{"formula": "Cs2CaSe2 (cesium calcium selenide)", "sg": "Ibam", "xc": "LDA", "remark": "doubtful: it includes the strain energy of another functional's geometry", "energy of formation [eV/atom]": -1.59}
{"formula": "NiCu3O6 (nickel copper oxide)", "sg": "Cmmm", "case": "N_O (4-fold site), 1 in 18", "xc": "r2SCAN+rVV10", "remark": "doubtful: it includes the strain energy of another functional's geometry", "substitution energy [eV]": 3.30}
{"formula": "YCu4Ga6", "sg": "P-6m2", "case": "Cd substituting for Ga (12-fold site), 1 in 18", "xc": "LDA", "remark": "doubtful: it includes the strain energy of another functional's geometry", "substitution energy [eV]": 0.32}
{"formula": "Pd3In7", "sg": "Im-3m", "case": "Bi substituting for Pd, 1 in 12", "xc": "r2SCAN+D3(BJ)-ATM+SOC", "remark": "doubtful: it includes the strain energy of another functional's geometry", "substitution energy [eV]": 2.92}
{"formula": "keatite (silica)", "case": "Cr_Si (site 1 of 2), 1 in 12", "xc": "HSE06", "substitution energy [eV]": 3.92}
{"formula": "SnCsFBr2(0 1 0) slab", "sg": "P21/m", "case": "8.7 Å film", "xc": "vdW-DF3-opt1", "remark": "doubtful: the cells may differ in a second way, such as a distortion that only some of them made, so their differences needn't come from the stated change", "electron affinity [eV]": 2.66}
{"formula": "CaCu4Si3 (calcium copper silicide)", "sg": "P4/mmm", "case": "V_Si^{0} (5-fold site), 32-atom cell, from the pure elements", "xc": "LDA", "remark": "doubtful: it includes the strain energy of another functional's geometry", "defect formation energy [eV]": 2.02}
{"formula": "MoRuGe (molybdenum ruthenium germanide)", "case": "film with its surfaces parallel to the (11-20) planes, about 8 Å thick (on the ordered crystal's own axes), with Co for the outermost Ru", "xc": "HSEsol", "calculated band gap [eV]": 0.00}
{"formula": "Ti10CuSb5 (titanium copper antimonide)", "sg": "C2", "case": "O_i^{0}, 32-atom cell", "xc": "PBEsol", "density of states within about 0.4 eV of the Fermi level [states/eV per atom]": 0.869}
{"formula": "BaAgCuSb2 (barium silver copper antimonide)", "case": "film with its surfaces parallel to the (100) planes, about 7 Å thick (on the ordered crystal's own axes), with Co for the outermost Cu", "xc": "HISS", "calculated band gap [eV]": 0.00}
{"formula": "Mo2S2SeTe", "case": "atomically thin sheet", "xc": "PBEsol", "remark": "doubtful", "ionization energy [eV]": 5.10}
{"formula": "Zr3CP(1 0 0) slab", "sg": "Cmcm", "case": "6.9 Å film", "xc": "BLYP", "remark": "doubtful: it includes the strain energy of another functional's geometry", "surface energy [J/m2]": 2.01}